Computed values

When ZnLuAlSe4 (I-4, no. 82) (under 2 GPa pressure) is calculated with DFT (LDA), the atomic volume is 21.4 Å3/atom.
When CdHfO3 (R-3) is calculated with DFT-r2SCAN, the atomic volume is 13.1 Å3/atom.
When HfCoNiSi2 (Cccm, no. 66) (+2.4% (001) biaxial strain) is calculated with DFT-PBEsol, the atomic volume is 13.5 Å3/atom.
When V2MoS8 (Cmm2) (at 0.5 GPa) is calculated with r2SCAN+D3(BJ), the atomic volume is 25.1 Å3/atom.
We ran DFT-r2SCAN on Ca2Sc3S6 (C2/m, no. 12) and found that its atomic volume is 21.5 Å3/atom.
When CoAuAgIn (I-4m2) is calculated with r2SCAN+rVV10, the atomic volume is 16.8 Å3/atom.
When stannite Cu2HgSnS4 (-2% (001) biaxial strain) is calculated with r2SCAN-L, the atomic volume is 21.4 Å3/atom.
We ran DFT-PBEsol on CePtPO (P4/nmm, no. 129) and found that its atomic volume is 15.8 Å3/atom.
When WMoSSe3 (P2_1/m, no. 11) (under 0.5 GPa pressure) is calculated with r2SCAN+D3(BJ), the atomic volume is 19.7 Å3/atom.
We ran r2SCAN+D3(BJ) on C16H16N2Se4 (P-1) and found that its atomic volume is 11.1 Å3/atom.
When Cd2Sn2HgTe5 (P-1, no. 2) (ordered P-1 structure with 44% unlike-atom pairs) is calculated with PET-OMAD-S (machine-learned potential), the atomic volume is 28.3 Å3/atom.
When W4MoGe3 (I4/mcm) is calculated with PET-MAD-S 1.6 (machine-learned potential), the atomic volume is 15.0 Å3/atom.